DFT results

DFT-r2SCAN run on Mo3AlGe4Si (C2) finished: magnetic moment = 0.0 μB/atom
r2SCAN+rVV10 run on indium monotelluride (R3m) finished: theoretical Kane energy at the minimum direct band gap = 3.06 eV
DFT-r2SCAN run on Ag4SO4 (I-42m) finished: B_0 = 71 GPa
DFT-r2SCAN run on SrMg3Cd2 (P6/mmm) finished: modulus of elasticity in shear = 21 GPa, Young modulus = 53 GPa
DFT-r2SCAN run on ZrSnO4 (Pmmm), temperature: 300 finished: largest eigenvalue of κ_lat (r2SCAN, phonon BTE, T = 300 K) = 30.82 W/(m·K), κ_L (avg., isotopically pure, 300 K, r2SCAN-BTE) = 24.34 W/(m·K), four-phonon contribution to the total scattering rate of heat-carrying phonons at 300 K (BTE, r2SCAN) = 5.1 %, phonon mean free path at which the normalized cumulative κ_L reaches 0.5 (BTE with r2SCAN, T = 300 K) = 47.2 nm, lattice thermal conductivity κ_a at 300 K from r2SCAN BTE calculations = 19.82 W/(m·K), lattice thermal cond. κ_latt ∥ b (T = 300 K, r2SCAN, Boltzmann eq.) = 20.43 W/(m·K)
DFT-r2SCAN run on MgIr2O6 (P321) finished: mean absorption cross section per unit volume of a small sphere in water at wavelengths from 400 to 700 nm = 25.3 μm² per μm³
DFT-HSE06 run on Ge4Re3Te3 (Im-3m) finished: theoretical minimum vertical gap between the valence and conduction bands = 1.14 eV
DFT-HSE06 run on Au7InGa3Rh3O14 (P-3) finished: theoretical electronic band gap = 1.6 eV
the Boltzmann equation for a metal (r2SCAN, scaled by Ziman's formula, with PBEsol's spin-orbit correction) run on ScHfAu4 (P4/mmm), spin-orbit: if heavy finished: phonon contribution to the resistivity at 77 K from Ziman's formula with the r2SCAN functional and any spin-orbit coupling (SOC) correction = 3.97 μΩ cm
DFT-HSE06 run on Ca7Ge4Cl28 (P-1) finished: theoretical minimum vertical gap between the valence and conduction bands = 5.04 eV
r2SCAN+rVV10 run on 2H-SiC (P63mc) finished: theoretical electronic band gap = 2.6 eV [measured: band gap = 3.2 eV (2H)]
Boltzmann equation in r2SCAN run on Ga3AlN4 (P63mc), temperature: 300 finished: average lattice thermal conductivity at 300 K from the Boltzmann transport equation with r2SCAN = 138.06 W/(m·K), smallest principal value of the lattice thermal conductivity tensor at 300 K calculated with the r²SCAN functional = 136 W/(m·K), lattice thermal conductivity anisotropy ratio κ_max/κ_min at 300 K (BTE, r2SCAN) = 1.05, mean relative phonon linewidth at 300 K (BTE, r2SCAN) = 0.34 %, fractional contribution of intermode tunnelling to κ_ph at T = 300 K from the phonon Boltzmann equation in r2SCAN = 0.23 %
r2SCAN+U run on Mn3NF3 (Pm-3m) finished: theoretical minimum vertical gap between the valence and conduction bands = 2.76 eV
r2SCAN+U run on Cu3Nb2O8 (P-1) finished: mean atomic volume = 12 Å³ per atom
r2SCAN+U run on Tl2Pb2Cu2GeSiO8 (P21) finished: modulus of elasticity in shear = 13 GPa, Young modulus = 31 GPa
r2SCAN, intrinsic part, bands filled at 300 K run on WIrGe3 (P-4c2) (remark: without its moments) finished: intrinsic spin Hall conductivity calculated with r²SCAN = 67 ħ/e S/cm, unconventional spin Hall conductivity (r²SCAN, spin polarisation along the spin flow) = 78 ħ/e S/cm